Within PBEsol (partly with r2SCAN force constants) + T-matrix and Boltzmann transport, Ru on B's site in BN [F-43m] (charge +1, no free-carrier scattering, 1e20 defects/cm³) (remark: the same calculation in r2SCAN missed its lab check on dopants that give free carriers; from a small supercell, whose images affect the defect strongly) is found to have an average mass-only phonon-defect scattering rate at 3 THz of 1.8 ns⁻¹, an average mass-only phonon-defect scattering rate at 4 THz of 8.3 ns⁻¹, an average mass-only phonon-defect scattering rate at 6 THz of 240 ns⁻¹, an average mass-only phonon-defect scattering rate at 8 THz of 400 ns⁻¹, an average mass-only phonon-defect scattering rate at 12 THz of 72 ns⁻¹ and an average mass-only phonon-defect scattering rate at 16 THz of 62 ns⁻¹.

Within PBEsol (partly with r2SCAN force constants) + T-matrix and Boltzmann transport, Rh on the C site (Rh_C) in 3C-CSi (charge state +1, free-carrier scattering neglected, defect concentration 1 × 10²⁰ cm⁻³) (remark: the same calculation in r2SCAN missed its lab check on dopants that give free carriers; from a small supercell, whose images affect the defect strongly) is found to have an average mass-only phonon-defect scattering rate at 2 THz of 1.0 ns⁻¹, an average mass-only phonon-defect scattering rate at 3 THz of 8.2 ns⁻¹, an average mass-only phonon-defect scattering rate at 4 THz of 59 ns⁻¹, an average mass-only phonon-defect scattering rate at 6 THz of 270 ns⁻¹, an average mass-only phonon-defect scattering rate at 8 THz of 80 ns⁻¹ and an average mass-only phonon-defect scattering rate at 12 THz of 82 ns⁻¹.

Within HSE06 (partly with r2SCAN force constants) + T-matrix and Boltzmann transport, Si on the As site (Si_As) in AsIn (charge state -1, free-carrier scattering neglected, defect concentration 1 × 10²⁰ cm⁻³) (remark: the same calculation in r2SCAN missed its lab check on dopants that give free carriers) is found to have an average mass-only phonon-defect scattering rate at 0.5 THz of 0.0089 ns⁻¹, an average mass-only phonon-defect scattering rate at 1 THz of 0.18 ns⁻¹, an average mass-only phonon-defect scattering rate at 1.5 THz of 2.0 ns⁻¹ and an average mass-only phonon-defect scattering rate at 2 THz of 5.3 ns⁻¹.

Within HSE06 (partly with r2SCAN force constants) + T-matrix and Boltzmann transport, Fe on the Si site (Fe_Si) in beta-N4Si3 [#176] (defect density 1e20 cm-3, -2 charge state, 4 unpaired spins, electron-phonon scattering not included) (remark: the same calculation in r2SCAN missed its lab check on dopants that give free carriers; leaves out scattering by the defect's spin or reorientation; this method makes the pure crystal's conductivity far too high) is found to have an average mass-only phonon-defect scattering rate at 2 THz of 0.14 ns⁻¹, an average mass-only phonon-defect scattering rate at 3 THz of 1.0 ns⁻¹, an average mass-only phonon-defect scattering rate at 4 THz of 2.9 ns⁻¹, an average mass-only phonon-defect scattering rate at 6 THz of 29 ns⁻¹, an average mass-only phonon-defect scattering rate at 8 THz of 45 ns⁻¹ and an average mass-only phonon-defect scattering rate at 12 THz of 34 ns⁻¹.

Ca on the Ga site (Ca_Ga) in beta-Ga2O3 (octahedrally coordinated Ga site, q = -1, defect density 1e20 cm⁻³, without phonon-carrier scattering) was studied in r2SCAN + T-matrix and Boltzmann transport (remark: this method missed its lab check on dopants that give free carriers; the longest shear waves are probably too slow), where its average mass-only phonon-defect scattering rate at 1 THz equals 0.014 ns⁻¹.

Ru on B's site in zinc-blende BP [F-43m] (charge +1, no free-carrier scattering, 1e20 defects/cm³) was studied in r2SCAN + T-matrix and Boltzmann transport (remark: this method missed its lab check on dopants that give free carriers), where its average mass-only phonon-defect scattering rate at 1.5 THz equals 0.34 ns⁻¹, its average mass-only phonon-defect scattering rate at 2 THz equals 1.3 ns⁻¹, its average mass-only phonon-defect scattering rate at 3 THz equals 11 ns⁻¹, its average mass-only phonon-defect scattering rate at 4 THz equals 110 ns⁻¹, its average mass-only phonon-defect scattering rate at 6 THz equals 170 ns⁻¹ and its average mass-only phonon-defect scattering rate at 8 THz equals 79 ns⁻¹.

N on As's site in cubic BAs [F-43m] (charge -1, 1 unpaired electron, N relaxed off the site, no free-carrier scattering, 1e20 defects/cm³) was studied in PBEsol (partly with r2SCAN force constants) + T-matrix and Boltzmann transport (remark: the same calculation in r2SCAN missed its lab check on dopants that give free carriers; leaves out scattering by the defect's spin or reorientation; from a small supercell, whose images affect the defect strongly), where its average mass-only phonon-defect scattering rate at 1.5 THz equals 0.15 ns⁻¹, its average mass-only phonon-defect scattering rate at 2 THz equals 0.47 ns⁻¹, its average mass-only phonon-defect scattering rate at 3 THz equals 2.3 ns⁻¹, its average mass-only phonon-defect scattering rate at 4 THz equals 8.6 ns⁻¹, its average mass-only phonon-defect scattering rate at 6 THz equals 48 ns⁻¹ and its average mass-only phonon-defect scattering rate at 8 THz equals 52 ns⁻¹.

Within HSE06 (partly with r2SCAN force constants) + T-matrix and Boltzmann transport, a substitutional Be impurity (Be_C) in diamond (C) (charge state -2, free-carrier scattering neglected, defect concentration 1 × 10²⁰ cm⁻³) (remark: the same calculation in r2SCAN missed its lab check on dopants that give free carriers; from a small supercell, whose images affect the defect strongly) is found to have an average mass-only phonon-defect scattering rate at 4 THz of 0.0025 ns⁻¹, an average mass-only phonon-defect scattering rate at 6 THz of 0.013 ns⁻¹, an average mass-only phonon-defect scattering rate at 8 THz of 0.042 ns⁻¹, an average mass-only phonon-defect scattering rate at 12 THz of 0.24 ns⁻¹, an average mass-only phonon-defect scattering rate at 16 THz of 1.1 ns⁻¹ and an average mass-only phonon-defect scattering rate at 24 THz of 5.4 ns⁻¹.

Within r2SCAN + T-matrix and Boltzmann transport, Ta on In's site in bixbyite In2O3 [Ia-3] (C2-symmetric In site, charge +2, no free-carrier scattering, 1e20 defects/cm³) (remark: this method missed its lab check on dopants that give free carriers) is found to have an average mass-only phonon-defect scattering rate at 0.5 THz of 0.0053 ns⁻¹, an average mass-only phonon-defect scattering rate at 1 THz of 0.093 ns⁻¹, an average mass-only phonon-defect scattering rate at 1.5 THz of 0.57 ns⁻¹, an average mass-only phonon-defect scattering rate at 2 THz of 2.6 ns⁻¹, an average mass-only phonon-defect scattering rate at 3 THz of 19 ns⁻¹ and an average mass-only phonon-defect scattering rate at 4 THz of 23 ns⁻¹.

Within PBEsol (partly with r2SCAN force constants) + T-matrix and Boltzmann transport, a substitutional Mg impurity (Mg_Ge) in Ge (charge state -2, free-carrier scattering neglected, defect concentration 1 × 10²⁰ cm⁻³) (remark: the same calculation in r2SCAN missed its lab check on dopants that give free carriers; the host's gap nearly or wholly closes in this functional; sensitive to a small gap between the defect's levels) is found to have an average mass-only phonon-defect scattering rate at 0.5 THz of 0.0060 ns⁻¹, an average mass-only phonon-defect scattering rate at 1 THz of 0.10 ns⁻¹, an average mass-only phonon-defect scattering rate at 1.5 THz of 0.73 ns⁻¹, an average mass-only phonon-defect scattering rate at 2 THz of 4.5 ns⁻¹, an average mass-only phonon-defect scattering rate at 3 THz of 22 ns⁻¹ and an average mass-only phonon-defect scattering rate at 4 THz of 4.9 ns⁻¹.

Within r2SCAN + T-matrix and Boltzmann transport, C on the P site (C_P) in zinc-blende AlP [#216] (charge state -1, free-carrier scattering neglected, defect concentration 1 × 10²⁰ cm⁻³) (remark: this method missed its lab check on dopants that give free carriers) is found to have an average mass-only phonon-defect scattering rate at 1 THz of 0.016 ns⁻¹, an average mass-only phonon-defect scattering rate at 1.5 THz of 0.083 ns⁻¹, an average mass-only phonon-defect scattering rate at 2 THz of 0.28 ns⁻¹, an average mass-only phonon-defect scattering rate at 3 THz of 1.8 ns⁻¹, an average mass-only phonon-defect scattering rate at 4 THz of 8.2 ns⁻¹ and an average mass-only phonon-defect scattering rate at 6 THz of 24 ns⁻¹.

C on the O site (C_O) in OZn (charge state 0, 2 unpaired spins, defect concentration 1e20 cm⁻³) was studied in PBEsol (partly with r2SCAN force constants) + T-matrix and Boltzmann transport (remark: the same calculation in r2SCAN missed its lab check; leaves out scattering by the defect's spin or reorientation; the change in the bonds probably reaches beyond the atoms calculated; from a small supercell, whose images affect the defect strongly; the longest shear waves are probably too slow), where its average mass-only phonon-defect scattering rate at 0.5 THz equals 4.6e-05 ns⁻¹ and its average mass-only phonon-defect scattering rate at 1 THz equals 0.00065 ns⁻¹.

Si on N's site in wurtzite AlN [P63mc] (charge -1, no free-carrier scattering, 1e20 defects/cm³) was studied in PBEsol (partly with r2SCAN force constants) + T-matrix and Boltzmann transport (remark: the same calculation in r2SCAN missed its lab check on dopants that give free carriers; the change in the bonds probably reaches beyond the atoms calculated), where its average mass-only phonon-defect scattering rate at 2 THz equals 0.037 ns⁻¹, its average mass-only phonon-defect scattering rate at 3 THz equals 0.20 ns⁻¹, its average mass-only phonon-defect scattering rate at 4 THz equals 0.71 ns⁻¹, its average mass-only phonon-defect scattering rate at 6 THz equals 6.0 ns⁻¹, its average mass-only phonon-defect scattering rate at 8 THz equals 12 ns⁻¹ and its average mass-only phonon-defect scattering rate at 12 THz equals 8.8 ns⁻¹.

Within r2SCAN + T-matrix and Boltzmann transport, Ru on the Al site (Ru_Al) in AlAs (charge state +1, free-carrier scattering neglected, defect concentration 1 × 10²⁰ cm⁻³) (remark: this method missed its lab check on dopants that give free carriers) is found to have an average mass-only phonon-defect scattering rate at 0.5 THz of 0.016 ns⁻¹, an average mass-only phonon-defect scattering rate at 1 THz of 0.33 ns⁻¹, an average mass-only phonon-defect scattering rate at 1.5 THz of 2.8 ns⁻¹, an average mass-only phonon-defect scattering rate at 2 THz of 24 ns⁻¹, an average mass-only phonon-defect scattering rate at 3 THz of 41 ns⁻¹ and an average mass-only phonon-defect scattering rate at 4 THz of 25 ns⁻¹.

Ta on In's site in zinc-blende InP [F-43m] (neutral, 2 unpaired electrons, 1e20 defects/cm³) was studied in r2SCAN + T-matrix and Boltzmann transport (remark: this method missed its lab check; leaves out scattering by the defect's spin or reorientation), where its average mass-only phonon-defect scattering rate at 0.5 THz equals 0.019 ns⁻¹, its average mass-only phonon-defect scattering rate at 1 THz equals 0.55 ns⁻¹, its average mass-only phonon-defect scattering rate at 1.5 THz equals 13 ns⁻¹, its average mass-only phonon-defect scattering rate at 2 THz equals 20 ns⁻¹ and its average mass-only phonon-defect scattering rate at 3 THz equals 11 ns⁻¹.

Ge on Ga's site in zinc-blende GaSb [F-43m] (charge +1, no free-carrier scattering, 1e20 defects/cm³) was studied in r2SCAN + T-matrix and Boltzmann transport (remark: this method missed its lab check on dopants that give free carriers; the change in the bonds probably reaches beyond the atoms calculated), where its average mass-only phonon-defect scattering rate at 0.5 THz equals 3.4e-05 ns⁻¹, its average mass-only phonon-defect scattering rate at 1 THz equals 0.00082 ns⁻¹, its average mass-only phonon-defect scattering rate at 1.5 THz equals 0.014 ns⁻¹, its average mass-only phonon-defect scattering rate at 2 THz equals 0.041 ns⁻¹ and its average mass-only phonon-defect scattering rate at 3 THz equals 0.0045 ns⁻¹.

Within r2SCAN + T-matrix and Boltzmann transport, F on the N site (F_N) in GaN (neutral, off-site F, vacancy–interstitial-like, defect concentration 1×10²⁰ cm⁻³) (remark: this method missed its lab check; rough, as an atom is too loosely held to be harmonic) is found to have an average mass-only phonon-defect scattering rate at 1 THz of 0.00022 ns⁻¹, an average mass-only phonon-defect scattering rate at 1.5 THz of 0.0011 ns⁻¹, an average mass-only phonon-defect scattering rate at 2 THz of 0.0035 ns⁻¹, an average mass-only phonon-defect scattering rate at 3 THz of 0.018 ns⁻¹, an average mass-only phonon-defect scattering rate at 4 THz of 0.072 ns⁻¹ and an average mass-only phonon-defect scattering rate at 6 THz of 0.11 ns⁻¹.

Ca on the Zn site (Ca_Zn) in GaInO4Zn [#160] (ordered cell, neutral defect density 1e20 cm⁻³) was studied in HSE06 (partly with r2SCAN force constants) + T-matrix and Boltzmann transport (remark: the same calculation in r2SCAN missed its lab check; the real, disordered material conducts heat much less well), where its average mass-only phonon-defect scattering rate at 0.5 THz equals 0.00071 ns⁻¹, its average mass-only phonon-defect scattering rate at 1 THz equals 0.012 ns⁻¹, its average mass-only phonon-defect scattering rate at 1.5 THz equals 0.062 ns⁻¹, its average mass-only phonon-defect scattering rate at 2 THz equals 0.22 ns⁻¹, its average mass-only phonon-defect scattering rate at 3 THz equals 2.8 ns⁻¹ and its average mass-only phonon-defect scattering rate at 4 THz equals 10 ns⁻¹.

A substitutional O impurity (O_Si) in Si (1×10²⁰ defects per cm³, -1 charge state, spin 1/2, O relaxed to an interstitial-like position next to its vacated site, excluding scattering by free carriers) was studied in PBEsol (partly with r2SCAN force constants) + T-matrix and Boltzmann transport (remark: the same calculation in r2SCAN missed its lab check on dopants that give free carriers; leaves out scattering by the defect's spin or reorientation; from a small supercell, whose images affect the defect strongly; rough, as an atom is too loosely held to be harmonic; sensitive to a small gap between the defect's levels), where its average mass-only phonon-defect scattering rate at 1 THz equals 0.0059 ns⁻¹, its average mass-only phonon-defect scattering rate at 1.5 THz equals 0.031 ns⁻¹, its average mass-only phonon-defect scattering rate at 2 THz equals 0.11 ns⁻¹, its average mass-only phonon-defect scattering rate at 3 THz equals 1.1 ns⁻¹, its average mass-only phonon-defect scattering rate at 4 THz equals 6.2 ns⁻¹ and its average mass-only phonon-defect scattering rate at 6 THz equals 16 ns⁻¹.

Cd on Al's site in alpha-Al2O3 [R-3c] (charge -1, no free-carrier scattering, 1e20 defects/cm³) was studied in HSE06 (partly with r2SCAN force constants) + T-matrix and Boltzmann transport (remark: the same calculation in r2SCAN missed its lab check on dopants that give free carriers), where its average mass-only phonon-defect scattering rate at 2 THz equals 0.99 ns⁻¹, its average mass-only phonon-defect scattering rate at 3 THz equals 8.5 ns⁻¹, its average mass-only phonon-defect scattering rate at 4 THz equals 73 ns⁻¹, its average mass-only phonon-defect scattering rate at 6 THz equals 160 ns⁻¹, its average mass-only phonon-defect scattering rate at 8 THz equals 77 ns⁻¹ and its average mass-only phonon-defect scattering rate at 12 THz equals 41 ns⁻¹.